Calculated properties

formula	symmetry	case	functional	remark	result
rhombohedral NaTi2TaC2O2	R-3m	-	r2SCAN meta-GGA	-	shear modulus 131 GPa; Young's modulus 318 GPa
rhombohedral Sr11Pb4W3N12	R3	-	r2SCAN+rVV10	-	formation energy -0.92 eV/atom
rhombohedral Mg4ON2	R3m	-	HSE06 hybrid DFT	-	computed least direct gap 2.19 eV
CdZr4N3	P63/mmc	(10-12) surface	r2SCAN meta-GGA	-	work function 3.10 eV
monoclinic UHf3C4	C2/m	-	r2SCAN meta-GGA	the magnetic order is undecided	net magnetic moment 0.00 μB/atom
monoclinic Tl3InZr2O10(013) surface	P21/m	against: water	HSE06, as a correction to r2SCAN	about 0.4 eV less on a face of like energy	ionisation energy by HSE06 7.75 eV; electron affinity by HSE06 5.87 eV
AgIrO3	Pn-3	-	r2SCAN meta-GGA	-	formation energy -0.55 eV/atom
monoclinic Pt14Te25	Cm	-	r2SCAN+D4	-	density 10.27 g/cm³; energy above competing phases 23 meV/atom; states at Fermi level 0.29 per eV per atom